Calculated properties

Q: What does HSE06 give for substitutional O at the S site in a freestanding 2H-MoS$_{2}$ monolayer under a tensile biaxial strain of 2% (remark: a lower bound, as the guest's own compounds aren't counted; not checked against measurements)?
A: The formation energy in charge state 0, Mo-rich conditions, with O in equilibrium with O$_{2}$ gas is -2.19 eV and the formation energy in charge state 0, S-rich conditions, with O in equilibrium with O$_{2}$ gas is -0.75 eV.

Task: estimate the rev-vdW-DF2 result for substitutional S at the W site in a freestanding 2H-WS$_{2}$ monolayer under a tensile biaxial strain of 4% (remark: not checked against measurements).
Answer: formation energy when neutral (from α-S and bcc W) 4.77 eV, zero-charge formation energy in W-rich growth conditions 5.94 eV and zero-charge formation energy in S-rich growth conditions 2.42 eV

Task: estimate the r²SCAN+rVV10 result for Se-site SH substitutional in a freestanding trigonal-prismatic (2H) WSe$_{2}$ monolayer (remark: not checked against measurements).
Answer: formation energy when neutral (from α-S, H2 gas and solid Se) 0.97 eV